Simulation summary

amorphous Si₃N₄ surface with 4.3 NH₂ nm⁻² and 4.3 NH nm⁻², reaction N-H* + HfCpCl3 → N-Hf(C5H5)Cl2* + HCl (HfCpCl3 = trichloro(cyclopentadienyl)hafnium) at a full inhibitor layer of acetic acid (bound by AcOH + NH2* → C2H3O2* + NH3; 4.3 per nm²), less one molecule per cell,, 10 Pa gas pressure, 1.16 nm² cell | transition-state theory on r2SCAN+rVV10 (remark: not checked against measurements; its edge-sharing tetrahedra may be unusually reactive; one patch of a glass that a learned potential made; the slab has a lower form; with estimated vibrations) | log10 of the net turnover frequency in s⁻¹ at 150 °C, neglecting competing reactions -8.7 | log10 of the net turnover frequency in s⁻¹ at 250 °C, neglecting competing reactions -6.0 | log10 of the net turnover frequency in s⁻¹ at 350 °C, neglecting competing reactions -5.5